compound	space group	functional	result
Cu2TeI2Br4	No. 2	PET-OMat-S+D3(BJ) (machine-learned potential)	shear modulus (Hill average) 8.86 GPa; Young's modulus (Hill average) 22.88 GPa; highest zone-centre vibration of the computed cell 201.5 cm⁻¹; energy of mixing from Cu2TeBr6 and Cu2TeI6 in the R-3 structure 2.838 meV/atom; Poisson's ratio (Hill average) 0.292
PdPtSn2S8	No. 2	PET-OMAD-S+D3(BJ) (machine-learned potential)	shear modulus (Hill average) 31.49 GPa; Young's modulus (Hill average) 80.46 GPa; highest zone-centre vibration of the computed cell 341.3 cm⁻¹; energy of mixing from PdSnS4 and PtSnS4 in the C2/m structure 0.607 meV/atom; Poisson's ratio (Hill average) 0.278
KAgTe	No. 187	PET-MAD-S 1.6 (machine-learned potential)	shear modulus (Hill average) 14.79 GPa; Young's modulus (Hill average) 37.53 GPa; elastic constant C11 75.30 GPa; elastic constant C12 35.11 GPa; elastic constant C13 6.44 GPa; elastic constant C33 31.94 GPa
ordered Zn0.5Hg0.5S	No. 122	Stillinger-Weber (force field)	shear modulus (Hill average) 23.06 GPa; Young's modulus (Hill average) 62.74 GPa; elastic constant C11 101.8 GPa; elastic constant C12 63.19 GPa; elastic constant C13 61.97 GPa; elastic constant C33 95.86 GPa
BaMgGa3	No. 119	PET-MAD-S 1.6 (machine-learned potential)	shear modulus (Hill average) 33.40 GPa; Young's modulus (Hill average) 79.69 GPa; elastic constant C11 82.01 GPa; elastic constant C12 22.60 GPa; elastic constant C13 27.20 GPa; elastic constant C33 71.46 GPa
Ti2HfZn	No. 139	PET-OMat-S (machine-learned potential)	shear modulus (Hill average) 42.23 GPa; Young's modulus (Hill average) 111.2 GPa; elastic constant C11 140.8 GPa; elastic constant C12 108.4 GPa; elastic constant C13 71.80 GPa; elastic constant C33 133.1 GPa
TaVPd2	No. 99	PET-MAD-S 1.6 (machine-learned potential)	shear modulus (Hill average) 54.90 GPa; Young's modulus (Hill average) 150.2 GPa; elastic constant C11 228.9 GPa; elastic constant C12 195.1 GPa; elastic constant C13 162.0 GPa; elastic constant C33 219.8 GPa
GaAl6Sb7	No. 119	PET-OMat-S (machine-learned potential)	shear modulus (Hill average) 28.32 GPa; Young's modulus (Hill average) 71.17 GPa; elastic constant C11 91.55 GPa; elastic constant C12 19.06 GPa; elastic constant C13 35.72 GPa; elastic constant C33 74.56 GPa